compound	functional	remark	reaction enthalpy at 298 K [kJ/mol]
gas-phase ligand exchange Pt(MeCp)(CH3)3 + SiH(CH3)3 → PtH(MeCp)(CH3)2 + Si(CH3)4	r²SCAN-D4//ωB97X-D3(BJ)	not checked against measurements	-59.7